Calculated properties

| formula | system | method | remark | reaction energy for dissociation at 0 K [eV] |
|---|---|---|---|---|
| gas-phase dissociation Cu(OH)(Me-amd)⁻ (rearranged) → Cu(OH) + Me-amd⁻ | Me-amd: N,N'-dimethylacetamidinato | ωB97M-V//ωB97X-D3(BJ) | not checked against measurements; the double hybrid and the other functionals disagree | 3.08 |
| gas-phase fragmentation [Cd(OH)2]⁺ → [Cd(OH)]⁺ + OH | - | ωB97M-V//ωB97X-D3(BJ) | not checked against measurements | 1.43 |
| the gas-phase dissociation ZrCl2(OtBu)⁻ → ZrCl(OtBu) + Cl⁻ | - | ωB97M-V//ωB97X-D3(BJ) | not checked against measurements; a ground state's spin is unsure | 2.80 |
| Br loss from POBr3⁺ to give POBr2⁺ in the gas phase | - | ωB97M-V//ωB97X-D3(BJ) | not checked against measurements | 0.80 |
| gas-phase dissociation Re(OMe)⁻ → Re + OCH3⁻ | - | ωB97M-V//ωB97X-D3(BJ) | not checked against measurements | 2.19 |
| gas-phase fragmentation of ReO(NH2)⁺ to O⁺ and neutral Re(NH2) | - | ωB97M-V//ωB97X-D3(BJ) | not checked against measurements | 12.32 |
| gas-phase dissociation SiEtF2⁺ → SiEtF⁺ + F | - | ωB97M-V//ωB97X-D3(BJ) | not checked against measurements | 6.19 |
| In(OH)2⁻ formation by gas-phase elimination of atomic H from InH(OH)2⁻ | - | ωB97M-V//ωB97X-D3(BJ) | not checked against measurements | 1.36 |
| gas-phase dissociation CF3COF⁻ → CF3 + FCO⁻ (much stretched) | parent molecule: trifluoroacetyl fluoride | ωB97M-V//ωB97X-D3(BJ) | not checked against measurements | 2.03 |
| gas-phase dissociation GaMe3⁺ → GaMe2 + CH3⁺ | - | ωB97M-V//ωB97X-D3(BJ) | not checked against measurements | 4.39 |
| gas-phase dissociation Nb(NMe2)5⁻ → Nb(NMe2)4⁻ + NMe2 | - | ωB97M-V//ωB97X-D3(BJ) | not checked against measurements; a ground state's spin is unsure | 2.87 |
| dissociation of Pd(PF3)2⁺ into Pd(PF3) and PF3⁺ in the gas phase | - | ωB97M-V//ωB97X-D3(BJ) | not checked against measurements | 4.23 |
| SOCl⁻ formation by gas-phase elimination of atomic O from SO2Cl⁻ | - | ωB97M-V//ωB97X-D3(BJ) | not checked against measurements; a ground state's spin is unsure | 5.93 |
| the gas-phase dissociation Pd(acac)2⁺ → Pd(acac)⁺ + acac | acac: acetylacetonato | ωB97M-V//ωB97X-D3(BJ) | not checked against measurements | 3.14 |
| gas-phase fragmentation [WF5(SH)]⁺ → [WF5]⁺ + SH | - | ωB97M-V//ωB97X-D3(BJ) | not checked against measurements | 1.38 |
| gas-phase dissociation WOCl4(SMe2)⁺ (in loosely held pieces) → WOCl4⁺ + Me2S | - | ωB97M-V//ωB97X-D3(BJ) | not checked against measurements; DFT may falsely share the charge between the ion's pieces | 2.31 |
| gas-phase fragmentation of GeCl2(NH2)⁺ to Cl⁺ and neutral GeCl(NH2) | - | ωB97M-V//ωB97X-D3(BJ) | not checked against measurements | 7.20 |
| gas-phase dissociation Cu(NEtMe)⁻ → Cu⁻ + NEtMe | - | ωB97M-V//ωB97X-D3(BJ) | not checked against measurements | 1.59 |
| gas-phase dissociation Al(iPr)Cl⁻ → AlCl + iPr⁻ | - | ωB97M-V//ωB97X-D3(BJ) | not checked against measurements | 2.83 |
| the gas-phase dissociation PtCl2⁺ → PtCl + Cl⁺ | - | ωB97M-V//ωB97X-D3(BJ) | not checked against measurements | 5.76 |
| gas-phase dissociation SeH(SiMe3)⁻ (in loosely held pieces) → Se(SiMe3) + H⁻ | - | ωB97M-V//ωB97X-D3(BJ) | not checked against measurements; the ion is at best metastable | 1.88 |
| gas-phase dissociation InF3(SMe2)⁺ (in loosely held pieces) → InF2(SMe2) + F⁺ | - | ωB97M-V//ωB97X-D3(BJ) | not checked against measurements | 12.76 |
| the gas-phase dissociation RuF2⁺ → RuF + F⁺ | - | ωB97M-V//ωB97X-D3(BJ) | not checked against measurements | 12.18 |
| the gas-phase dissociation Si(GeH3)Cl3⁺ → Si(GeH3)Cl2 + Cl⁺ | - | ωB97M-V//ωB97X-D3(BJ) | not checked against measurements | 8.04 |